Calculated properties

With DFT-r2SCAN, we obtain for Ba$_3$Al(BO$_3$)$_3$ in R-3 a rms displacement at 298 K (Ba, c) of 0.082 Å, a rms displacement at 298 K (Ba, perpendicular to c) of 0.080 Å, a rms displacement at 298 K (Al, c) of 0.064 Å, a rms displacement at 298 K (Al, perpendicular to c) of 0.071 Å, a rms displacement at 298 K (B, c) of 0.071 Å and a rms displacement at 298 K (B, perpendicular to c) of 0.076 Å.

Calculations on BiMgVO5 in P21/c with DFT-r2SCAN yield a rms displacement at 298 K (V, a) of 0.077 Å, a rms displacement at 298 K (V, b) of 0.066 Å, a rms displacement at 298 K (V, c) of 0.070 Å, a rms displacement at 298 K (O, a) of 0.099 Å, a rms displacement at 298 K (O, b) of 0.096 Å and a rms displacement at 298 K (O, c) of 0.100 Å.

With DFT-r2SCAN, we obtain for orthorhombic BeSiN$_2$ in Pna2$_1$ a rms displacement at 298 K (N, a) of 0.054 Å, a rms displacement at 298 K (N, b) of 0.053 Å and a rms displacement at 298 K (N, c) of 0.053 Å.

With DFT-r2SCAN, we obtain for LaEr$_3$S$_6$ in P2$_1$/m a rms displacement at 298 K (S, a) of 0.086 Å, a rms displacement at 298 K (S, b) of 0.086 Å and a rms displacement at 298 K (S, c) of 0.085 Å.

Calculations on monazite-type CaSeO$_4$ with DFT-r2SCAN yield a rms displacement at 298 K (Ca, a) of 0.101 Å, a rms displacement at 298 K (Ca, b) of 0.095 Å, a rms displacement at 298 K (Ca, c) of 0.097 Å, a rms displacement at 298 K (Se, a) of 0.077 Å, a rms displacement at 298 K (Se, b) of 0.081 Å and a rms displacement at 298 K (Se, c) of 0.079 Å.

With DFT-r2SCAN, we obtain for 6H-BaRuO$_3$ in P6$_3$/mmc a rms displacement at 298 K (Ba, c) of 0.087 Å, a rms displacement at 298 K (Ba, perpendicular to c) of 0.079 Å, a rms displacement at 298 K (Ru, c) of 0.056 Å, a rms displacement at 298 K (Ru, perpendicular to c) of 0.056 Å, a rms displacement at 298 K (O, c) of 0.099 Å and a rms displacement at 298 K (O, perpendicular to c) of 0.096 Å.

Calculations on NaHF$_2$ in R-3m with DFT-r2SCAN yield a rms displacement at 298 K (Na, c) of 0.146 Å, a rms displacement at 298 K (Na, perpendicular to c) of 0.143 Å, a rms displacement at 298 K (H, c) of 0.161 Å, a rms displacement at 298 K (H, perpendicular to c) of 0.173 Å, a rms displacement at 298 K (F, c) of 0.123 Å and a rms displacement at 298 K (F, perpendicular to c) of 0.165 Å.

Calculations on ScZr2 in Cmcm with DFT-r2SCAN yield a rms displacement at 298 K (Sc, a) of 0.090 Å, a rms displacement at 298 K (Sc, b) of 0.085 Å, a rms displacement at 298 K (Sc, c) of 0.091 Å, a rms displacement at 298 K (Zr, a) of 0.082 Å, a rms displacement at 298 K (Zr, b) of 0.082 Å and a rms displacement at 298 K (Zr, c) of 0.080 Å.

Calculations on TmAgTe2 in P-421m with r2SCAN+rVV10 yield a rms displacement at 298 K (Ag, c) of 0.157 Å, a rms displacement at 298 K (Ag, perpendicular to c) of 0.155 Å, a rms displacement at 298 K (Tm, c) of 0.104 Å, a rms displacement at 298 K (Tm, perpendicular to c) of 0.106 Å, a rms displacement at 298 K (Te, c) of 0.105 Å and a rms displacement at 298 K (Te, perpendicular to c) of 0.108 Å.

With DFT-r2SCAN, we obtain for CuNbO$_3$ in P2$_1$/c a rms displacement at 298 K (Cu, a) of 0.127 Å, a rms displacement at 298 K (Cu, b) of 0.113 Å, a rms displacement at 298 K (Cu, c) of 0.116 Å, a rms displacement at 298 K (Nb, a) of 0.067 Å, a rms displacement at 298 K (Nb, b) of 0.070 Å and a rms displacement at 298 K (Nb, c) of 0.069 Å.

With r2SCAN+rVV10, we obtain for ZnSb$_2$F$_{12}$ in P-1 a rms displacement at 298 K (Zn, a) of 0.104 Å, a rms displacement at 298 K (Zn, b) of 0.100 Å, a rms displacement at 298 K (Zn, c) of 0.113 Å, a rms displacement at 298 K (Sb, a) of 0.097 Å, a rms displacement at 298 K (Sb, b) of 0.094 Å and a rms displacement at 298 K (Sb, c) of 0.101 Å.

With DFT-r2SCAN, we obtain for HfAu$_2$ in I4/mmm a rms displacement at 298 K (Hf, c) of 0.064 Å, a rms displacement at 298 K (Hf, perpendicular to c) of 0.093 Å, a rms displacement at 298 K (Au, c) of 0.070 Å and a rms displacement at 298 K (Au, perpendicular to c) of 0.103 Å.

With DFT-r2SCAN, we obtain for Na$_2$AgAs in Cmcm a rms displacement at 298 K (Na, a) of 0.148 Å, a rms displacement at 298 K (Na, b) of 0.158 Å, a rms displacement at 298 K (Na, c) of 0.172 Å, a rms displacement at 298 K (Ag, a) of 0.154 Å, a rms displacement at 298 K (Ag, b) of 0.122 Å and a rms displacement at 298 K (Ag, c) of 0.103 Å.

With DFT-r2SCAN, we obtain for CuGaRhO$_4$ in P4$_1$22 a rms displacement at 298 K (Cu, c) of 0.149 Å, a rms displacement at 298 K (Cu, perpendicular to c) of 0.074 Å, a rms displacement at 298 K (Ga, c) of 0.070 Å, a rms displacement at 298 K (Ga, perpendicular to c) of 0.066 Å, a rms displacement at 298 K (Rh, c) of 0.059 Å and a rms displacement at 298 K (Rh, perpendicular to c) of 0.054 Å.

With DFT-r2SCAN, we obtain for SrCu$_2$O$_3$ in Cmmm a rms displacement at 298 K (O, a) of 0.076 Å, a rms displacement at 298 K (O, b) of 0.071 Å and a rms displacement at 298 K (O, c) of 0.121 Å.

With DFT-r2SCAN, we obtain for Sr$_3$MgIrO$_6$ in R-3c a rms displacement at 298 K (Sr, c) of 0.076 Å, a rms displacement at 298 K (Sr, perpendicular to c) of 0.075 Å, a rms displacement at 298 K (Mg, c) of 0.070 Å, a rms displacement at 298 K (Mg, perpendicular to c) of 0.084 Å, a rms displacement at 298 K (Ir, c) of 0.052 Å and a rms displacement at 298 K (Ir, perpendicular to c) of 0.056 Å.

With DFT-r2SCAN, we obtain for Gd$_3$WO$_6$(BO$_3$) in P6$_3$ a rms displacement at 298 K (Gd, c) of 0.067 Å, a rms displacement at 298 K (Gd, perpendicular to c) of 0.069 Å, a rms displacement at 298 K (W, c) of 0.057 Å, a rms displacement at 298 K (W, perpendicular to c) of 0.059 Å, a rms displacement at 298 K (B, c) of 0.074 Å and a rms displacement at 298 K (B, perpendicular to c) of 0.071 Å.

Calculations on Sr$_2$Pd$_3$O$_8$ in C2/m with DFT-r2SCAN yield a rms displacement at 298 K (O, a) of 0.088 Å, a rms displacement at 298 K (O, b) of 0.085 Å and a rms displacement at 298 K (O, c) of 0.087 Å.

Calculations on CrVMoO$_7$ in P-1 with r2SCAN+U yield a rms displacement at 298 K (Cr, a) of 0.069 Å, a rms displacement at 298 K (Cr, b) of 0.071 Å, a rms displacement at 298 K (Cr, c) of 0.077 Å, a rms displacement at 298 K (V, a) of 0.073 Å, a rms displacement at 298 K (V, b) of 0.069 Å and a rms displacement at 298 K (V, c) of 0.069 Å.

With r2SCAN+U, we obtain for TbCrTeO6 in P-31c a rms displacement at 298 K (O, c) of 0.079 Å and a rms displacement at 298 K (O, perpendicular to c) of 0.074 Å.

Calculations on SrCaYBiO$_6$ in P-1 with DFT-r2SCAN yield a rms displacement at 298 K (Y, a) of 0.067 Å, a rms displacement at 298 K (Y, b) of 0.065 Å, a rms displacement at 298 K (Y, c) of 0.066 Å, a rms displacement at 298 K (Bi, a) of 0.057 Å, a rms displacement at 298 K (Bi, b) of 0.056 Å and a rms displacement at 298 K (Bi, c) of 0.058 Å.

Calculations on GaCrTeO6 in P42nm with r2SCAN+U yield a rms displacement at 298 K (O, c) of 0.059 Å and a rms displacement at 298 K (O, perpendicular to c) of 0.072 Å.

Calculations on SrMgP3O2N5 in P21/c with DFT-r2SCAN yield a rms displacement at 298 K (P, a) of 0.056 Å, a rms displacement at 298 K (P, b) of 0.059 Å, a rms displacement at 298 K (P, c) of 0.060 Å, a rms displacement at 298 K (O, a) of 0.079 Å, a rms displacement at 298 K (O, b) of 0.077 Å and a rms displacement at 298 K (O, c) of 0.087 Å.

With DFT-r2SCAN, we obtain for KNa$_2$GaO$_3$ in Pnma a rms displacement at 298 K (K, a) of 0.092 Å, a rms displacement at 298 K (K, b) of 0.141 Å, a rms displacement at 298 K (K, c) of 0.166 Å, a rms displacement at 298 K (Na, a) of 0.143 Å, a rms displacement at 298 K (Na, b) of 0.115 Å and a rms displacement at 298 K (Na, c) of 0.099 Å.

Calculations on MgCu₂SiTe₃S in Cm, no. 8 with r2SCAN+rVV10 yield a rms displacement at 298 K (Cu, a) of 0.131 Å, a rms displacement at 298 K (Cu, b) of 0.131 Å, a rms displacement at 298 K (Cu, c) of 0.133 Å, a rms displacement at 298 K (Mg, a) of 0.120 Å, a rms displacement at 298 K (Mg, b) of 0.126 Å and a rms displacement at 298 K (Mg, c) of 0.139 Å.

With r2SCAN+rVV10, we obtain for A7 P in R-3m a rms displacement at 298 K (P, c) of 0.089 Å and a rms displacement at 298 K (P, perpendicular to c) of 0.072 Å.

Calculations on K2BiF5 in Pnma with DFT-r2SCAN yield a rms displacement at 298 K (K, a) of 0.144 Å, a rms displacement at 298 K (K, b) of 0.140 Å, a rms displacement at 298 K (K, c) of 0.144 Å, a rms displacement at 298 K (Bi, a) of 0.118 Å, a rms displacement at 298 K (Bi, b) of 0.091 Å and a rms displacement at 298 K (Bi, c) of 0.113 Å.

Calculations on LaPtGa in Pnma with DFT-r2SCAN yield a rms displacement at 298 K (Ga, a) of 0.110 Å, a rms displacement at 298 K (Ga, b) of 0.095 Å and a rms displacement at 298 K (Ga, c) of 0.094 Å.

Calculations on InGeSe in R-3m with r2SCAN+rVV10 yield a rms displacement at 298 K (In, c) of 0.119 Å, a rms displacement at 298 K (In, perpendicular to c) of 0.113 Å, a rms displacement at 298 K (Ge, c) of 0.112 Å, a rms displacement at 298 K (Ge, perpendicular to c) of 0.098 Å, a rms displacement at 298 K (Se, c) of 0.119 Å and a rms displacement at 298 K (Se, perpendicular to c) of 0.108 Å.

With DFT-r2SCAN, we obtain for LiP$_5$ in Pna2$_1$ a rms displacement at 298 K (Li, a) of 0.154 Å, a rms displacement at 298 K (Li, b) of 0.337 Å, a rms displacement at 298 K (Li, c) of 0.239 Å, a rms displacement at 298 K (P, a) of 0.098 Å, a rms displacement at 298 K (P, b) of 0.109 Å and a rms displacement at 298 K (P, c) of 0.104 Å.

With DFT-r2SCAN, we obtain for Cr5SnSe8 in Cm a rms displacement at 298 K (Cr, a) of 0.095 Å, a rms displacement at 298 K (Cr, b) of 0.088 Å, a rms displacement at 298 K (Cr, c) of 0.093 Å, a rms displacement at 298 K (Sn, a) of 0.187 Å, a rms displacement at 298 K (Sn, b) of 0.275 Å and a rms displacement at 298 K (Sn, c) of 0.252 Å.

Calculations on SrSnGeO$_5$ in C2/c with DFT-r2SCAN yield a rms displacement at 298 K (Sr, a) of 0.106 Å, a rms displacement at 298 K (Sr, b) of 0.069 Å, a rms displacement at 298 K (Sr, c) of 0.144 Å, a rms displacement at 298 K (Sn, a) of 0.066 Å, a rms displacement at 298 K (Sn, b) of 0.063 Å and a rms displacement at 298 K (Sn, c) of 0.061 Å.